Computed values

According to rev-vdW-DF2, the TS for inward diffusion of Cl at Rh(111) (chlorine at 1.8 atoms/nm², between the lowest-energy surface site and the lowest-energy site 2.15–4.3 Å deep) (remark: the saddle leads to a state with a displaced host atom) has a Cl–Rh NN distance of 2.17 Å and a Bader net atomic charge Q(Cl) of -0.34 e.